Computed values

crystal & system & functional & remark & result \\
\hline
largely disordered Pb$_{3}$Cd/amorphous Al$_{2}$O$_{3}$ gate stack, interfacial oxygen 2 nm⁻² & - & r2SCAN with HSE06 band edges & a learned potential made the glass; doubtful & p-type Schottky barrier height 3.466 eV \\
O_i at the C54-TiSi$_{2}$(311)/Si(111) interface & 1.3 × 10¹⁴ atoms per square centimeter & r2SCAN & the contact is strongly strained; an idealized interface; this method failed its lab check & energy change on moving the impurity from bulk silicon to the interface -0.64 eV; segregation energy from bulk C54-TiSi$_{2}$ -1.80 eV; partition energy between C54-TiSi$_{2}$ and Si (E in C54-TiSi$_{2}$ minus E in Si) 1.16 eV \\
crystalline Ti$_{3}$Zr/amorphous HfO$_{2}$ gate stack, interfacial oxygen 7 nm⁻² & - & r2SCAN & a learned potential made the glass; this method failed its lab check & metal gate effective work function 3.622 eV \\
TlSi/amorphous ZrO$_{2}$ gate stack & - & r2SCAN & a learned potential made the glass & work function of the separated electrode 4.044 eV; unrelaxed work of separation 0.864 J/m² \\
SrMg (110)/GdGaO$_{3}$ (100) junction & - & r2SCAN+rVV10 & - & closest atomic contact across the interface 1.99 Å; interface dipole potential step ΔV -0.47 eV \\
β-Al$_{0.75}$In$_{0.5}$Ga$_{0.75}$O$_{3}$/β-Al$_{1.25}$In$_{0.25}$Ga$_{0.5}$O$_{3}$ interface, pseudomorphic on β-Ga$_{2}$O$_{3}$(001) & - & a dielectric-dependent hybrid with spin–orbit coupling & - & electron barrier from β-Al$_{0.75}$In$_{0.5}$Ga$_{0.75}$O$_{3}$ into β-Al$_{1.25}$In$_{0.25}$Ga$_{0.5}$O$_{3}$ 0.589 eV; calculated E$_{g}$(β-Al$_{0.75}$In$_{0.5}$Ga$_{0.75}$O$_{3}$) 4.990 eV; calculated E$_{g}$(β-Al$_{1.25}$In$_{0.25}$Ga$_{0.5}$O$_{3}$) 5.923 eV \\
Fm-3m Co2FeAl(110) on Pbam PbZrO3(001) & - & r2SCAN+rVV10 & - & closest atomic contact across the interface 1.87 Å; interface dipole potential step ΔV 1.67 eV \\
oxygen interstitial at the interface between CoSi$_{2}$(001) and Si(001), with half an atomic layer of cobalt & 0.84 × 10¹⁴ atoms per square centimeter & r2SCAN & an idealized interface; this method failed its lab check & n-SBH shift relative to the undoped interface -0.02 eV \\
IrO$_{2}$ (110)/LaOF (001) junction & - & r2SCAN+rVV10 & this method failed a lab check: work of separation & interface separation energy 1.87 J/m² \\
Rh$_{2}$P (100)/LaN (100) Schottky contact & - & r2SCAN+rVV10 with HSE06 band edges & this method failed a lab check: a barrier's change between two metals on one substrate & n-type Schottky barrier height -0.60 eV; p-type Schottky barrier height 1.24 eV \\
AlSb/AlGaSb (Al content 75%) interface, pseudomorphic on AlSb(001) & - & HSE06 with spin–orbit coupling & - & electron barrier from AlSb into Al$_{0.75}$Ga$_{0.25}$Sb -0.016 eV; hole barrier from AlSb into Al$_{0.75}$Ga$_{0.25}$Sb -0.129 eV; calculated E$_{g}$(AlSb) 1.543 eV; calculated E$_{g}$(Al$_{0.75}$Ga$_{0.25}$Sb) 1.397 eV \\
bcc W (110)/La$_{3}$TaO$_{7}$ (001) Schottky contact & - & r2SCAN+rVV10 with HSE06 band edges & this method failed a lab check: a barrier's change between two metals on one substrate & n-type Schottky barrier height 1.57 eV; p-type Schottky barrier height 3.35 eV \\
Sb (0001)/Nb$_{3}$Au (111) junction & - & r2SCAN+rVV10 & - & interface separation energy 2.36 J/m²; closest atomic contact across the interface 2.87 Å; V$_{CPD}$ 0.12 eV \\
amorphous Ca$_{0.7}$Si$_{0.3}$O$_{0.95}$N$_{0.24}$ on GaN & - & dielectric-dependent PBE0 & a learned potential made the glass & calculated insulator band gap 4.813 eV \\
Cd(0001) on SiC(11−20) (4H structure) & - & r2SCAN+rVV10 & this method failed its lab check & work of interfacial separation per unit area 1.36 J/m²; W$_{ad}$ (capped at 2γ_metal) 0.92 J/m²; contact angle θ 0 ° \\
Ti$_{3}$AlC (100)/AgAlO$_{2}$ (10$\bar{1}$0) junction & - & r2SCAN+rVV10 & - & closest atomic contact across the interface 1.90 Å; interface dipole potential step ΔV -0.93 eV \\
Nb$_{3}$Ge contact to H-terminated diamond (111) & - & r2SCAN with HSE06 band edges & this method failed its lab check & n-type Schottky barrier height 4.75 eV; p-type Schottky barrier height 0.54 eV \\
LaSe on GaN(0001) & - & r2SCAN with HSE06 band edges & this method failed its lab check & n-type Schottky barrier height 0.36 eV; p-type Schottky barrier height 2.79 eV \\
largely disordered Ni3Hf on amorphous HfSiO4 with 7 O/nm² between them & - & r2SCAN with HSE06 band edges & a learned potential made the glass; doubtful & p-type Schottky barrier height 4.139 eV \\
amorphous Al$_{0.6}$Y$_{0.4}$O$_{1.5}$ on 4H-SiC & - & r2SCAN & a learned potential made the glass & density of the dielectric 3.874 g/cc; relative permittivity of the insulating film at optical frequencies 3.138 \\
Pd$_{5}$B$_{2}$ (100)/Pt$_{6}$Si$_{5}$ (001) junction & - & r2SCAN+rVV10 & - & interface separation energy 3.37 J/m²; closest atomic contact across the interface 2.27 Å; V$_{CPD}$ -0.22 eV \\
cubic PbTiO$_{3}$ (110)/cubic La$_{2}$O$_{3}$ (110) junction & - & r2SCAN+rVV10 & - & interface separation energy 1.83 J/m²; closest atomic contact across the interface 1.98 Å; interface dipole potential step ΔV 2.27 eV \\
Mo3Pt on amorphous HfSiO4 & - & r2SCAN & a learned potential made the glass & work function of the separated electrode 4.020 eV; unrelaxed work of separation 1.563 J/m² \\
IrSi on AlGaN2(10-10) & - & r2SCAN & - & specific interfacial energy 1.79 J/m² \\
Y$_{2}$C (0001)/LuMg (110) junction & - & r2SCAN+rVV10 & - & interface separation energy 1.91 J/m²; closest atomic contact across the interface 3.18 Å; V$_{CPD}$ 0.06 eV \\
amorphous SiO$_{2}$/predominantly crystalline HfO$_{2}$ with an oxide layer of thallium at 10.9×10¹⁴ cations/cm² & - & r2SCAN & a learned potential made the glass; this method failed its lab check & Vth change -1.462 V; change in thickness on adding the layer 4.061 Å; energy per cation relative to the crystalline oxide -0.490 eV \\
Ag (111) bonded to bismite-type Bi$_{2}$O$_{3}$ ($\bar{1}$01) & - & r2SCAN+rVV10 with HSE06 band edges & - & n-type Schottky barrier height 1.55 eV \\
Cr$_{2}$AlC (0001)/ZnSiO$_{3}$ (100) junction & - & r2SCAN+rVV10 & - & closest atomic contact across the interface 2.01 Å; interface dipole potential step ΔV 1.39 eV \\
Ti$_{2}$AlN (0001)/V$_{3}$Sb (100) junction & - & r2SCAN+rVV10 & - & interface separation energy 4.30 J/m²; closest atomic contact across the interface 2.72 Å; V$_{CPD}$ 0.84 eV \\
Ti$_{2}$AlN (0001)/rhombohedral BaTiO$_{3}$ (11$\bar{2}$0) Schottky contact & - & r2SCAN+rVV10 with HSE06 band edges & this method failed a lab check: a barrier's change between two metals on one substrate & n-type Schottky barrier height 0.21 eV; p-type Schottky barrier height 3.46 eV \\
ZrVSi on diamond(001) & - & r2SCAN & - & specific interfacial energy 3.20 J/m² \\
Ti4P3 on AlN(10-10) & - & r2SCAN with HSE06 band edges & this method failed its lab check & n-type Schottky barrier height 2.31 eV; p-type Schottky barrier height 3.30 eV \\